1. ZrVGe in #139, (001) facet: PET-MAD (on structures that it relaxed, not DFT) dissociative adsorption barrier of gas-phase H2 (MLIP, on MLIP-relaxed structures) 0.47 eV, MLIP activation barrier Ea for dissociation of adsorbed H2 at MLIP-optimized geometries 0.63 eV
2. inverse perovskite Yb3SnO: r2SCAN+rVV10 magnetic moment 0.00 μB per atom
3. LaPt2Si in #63: r2SCAN meta-GGA V/N 20.0 Å³ per atom
4. CsCaBi in P4/nmm, interstitial H: the study of a defect (r2SCAN+rVV10, against HSE06's band edges) defect formation energy for a midgap Fermi level, minimized over the allowed atomic chemical potentials 1.47 eV